First-principles data

We ran r²SCAN's harmonic phonons on AgZn6AlTe2S6 [Cm] and found that its zero-point correction to E$_g$ from r2SCAN phonons, excluding lattice expansion is -89 meV and its fixed-cell band-gap renormalisation at room temperature using r2SCAN phonons is -168 meV.

We ran r²SCAN's harmonic phonons on orthorhombic AlMg$_2$Ge$_2$P$_5$ [C222$_1$, no. 20] and found that its zero-point correction to E$_g$ from r2SCAN phonons, excluding lattice expansion is -92 meV and its fixed-cell band-gap renormalisation at room temperature using r2SCAN phonons is -159 meV.